Within EAM (force field), Cu₂MoTi₃ [P4/mmm] (remark: doubtful: it relaxed to a cell whose proportions differ from the given one's by over 8%) is found to have a Voigt–Reuss–Hill shear modulus of 52.73 GPa, a Young's modulus E in the Hill approximation of 139.0 GPa, an elastic modulus C11 of 168.7 GPa, an elastic modulus C12 of 108.0 GPa, an elastic modulus C13 of 109.7 GPa and an elastic modulus C33 of 153.6 GPa. The (112̄0) face of Cu₂Ga₂MgSc [P3̄m1] (4.2 Å thick layer) was studied in r2SCAN+D3(BJ), where its density of states N(E) averaged over approximately E_F ± 0.2 eV equals 0.570 states/eV per atom. Within PBEsol, Hg replacing B (site 3 of 5) in B₅GaP₆ [P1] (1 of 10 replaced) (remark: doubtful: it relaxed to a cell whose proportions differ from the given one's by over 8%) is found to have a density of states N(E) averaged over approximately E_F ± 0.4 eV of 0.074 states/eV per atom. Within PBEsol, Nb3Bi [Pm-3n] is found to have a density of states N(E) averaged over approximately E_F ± 0.4 eV of 0.659 states/eV per atom. Within r²SCAN, Al replacing Ge (site 4 of 6) in Ge₃SiSn [Cm] (1 of 18 replaced) is found to have an a-axis length of 13.63 Å, a cell length b of 4.091 Å, a cell length c of 10.06 Å, a doped-site bond distance d_avg, averaged over the 4 nearest neighbours of 2.481 Å and a ΔV/V (per-atom volumes) of 0.197 %. Neutral Hg on the Se site (site 5 of 7) in Cd₅Hg₂Se₇ [P1] (28-atom supercell, elemental reference states) was studied in PET-OMat-S+D3(BJ) (machine-learned potential), where its ΔE_f equals 2.73 eV. Within HSE06, the (1 0 0) face of Br₄F₂Rb₂V [I4/mmm] (11.2 Å thick layer) is found to have an EA of 5.04 eV. A (100) slab of AgMgSr (around 8 Å in thickness, indices relative to the ordered structure's axes, outermost Ag exchanged for Cu) was studied in PBEsol, where its calculated electronic band gap equals 0.00 eV. The (0 0 1) face of Ru₄ScSn₆ [I4̄2m] (14.6 Å thick layer) was studied in PET-OMAD-S (machine-learned potential), where its surface energy γ equals 1.58 J m⁻². Within r²SCAN, a neutral vacant Sc site (site 2 of 2) in Ga₃In₃N₈Sc₂ [Cm] (periodic cell with 32 atoms) (remark: doubtful: the cell, or its vacuum, may be too small for this result) is found to have an average outward displacement of the defect's nearest neighbors of 0.542 Å and a maximum host-atom displacement of 1.018 Å. Neutral Pt on the Si site (next to 4 Mo and 2 Pt) in MoPt₂Si₃ [Pmc2₁] (periodic cell with 24 atoms) was studied in HSE06, where its density of states N(E) averaged over approximately E_F ± 0.4 eV equals 0.275 states/eV per atom. The (1 0 0) face of Cu₂O₃Zn [Pmmn] (3.9 Å thick layer) was studied in r²SCAN, where its surface energy γ equals 1.06 J m⁻². Within LDA, the (112̄0) face of AuBiIn [P6₃mc] (9.0 Å thick layer) (remark: doubtful: it includes the strain energy of another functional's geometry) is found to have a surface energy γ of 0.48 J m⁻². IrMg₅Pd₄ [P4/mmm] was studied in r²SCAN, where its a-axis length equals 3.177 Å, its cell length c equals 15.31 Å, its mass density equals 7.944 g/cm^3, its mean nearest-neighbour (NN) spacing equals 2.705 Å and its min. internuclear distance equals 2.677 Å. The neutral B interstitial in Au₃Ca₂SnZn₄ [P4̄m2] (30-atom supercell, elemental reference states) was studied in HSE06 (remark: doubtful: it includes the strain energy of another functional's geometry), where its ΔE_f equals 2.44 eV. Within MS1, Ag₂In₂SSe₃ [Pc] is found to have a calculated electronic band gap of 0.55 eV. Ag₃KS₂Se₂Zr [Cmm2] was studied in LDA, where its formation energy per atom equals -0.78 eV atom⁻¹. Hf3C2N [P-3m1] was studied in r²SCAN, where its volume per atom equals 12.2 Å^3/atom. GaSc₂Te [Cmcm] was studied in PET-OMat-S (machine-learned potential), where its formation energy per atom equals -0.90 eV atom⁻¹. Within PET-OMAD-S (machine-learned potential), the (100) surface of CaCu2Al2 [P4/nmm] (8.3 Å film) is found to have a surface energy γ of 1.09 J m⁻². Within r²SCAN, TaNb7Ru [Imm2] is found to have a density of states N(E) averaged over approximately E_F ± 0.4 eV of 0.971 states/eV per atom and an excess enthalpy over a mechanical mixture of I4/mmm Ta₈Ru and I4/mmm Nb₈Ru of 6.292 meV atom⁻¹. Within PBEsol, a neutral vacant Zr site in Fe₅Ti₄Zr [P4/mmm] (periodic cell with 40 atoms) is found to have a density of states N(E) averaged over approximately E_F ± 0.4 eV of 0.574 states/eV per atom. I replacing Te in Ag₃BaTe₃ [R3̄] (1 of 12 replaced) was studied in HISS, where its density of states N(E) averaged over approximately E_F ± 0.4 eV equals 0.428 states/eV per atom. Within r²SCAN, Sn replacing In (site 2 of 2) in AsGa₆In₂Sb₇ [P1] (1 of 6 replaced) is found to have an a-axis length of 4.381 Å, a cell length b of 4.381 Å, a cell length c of 28.80 Å, a doped-site bond distance d_avg, averaged over the 4 nearest neighbours of 2.810 Å and a ΔV/V (per-atom volumes) of 0.598 %.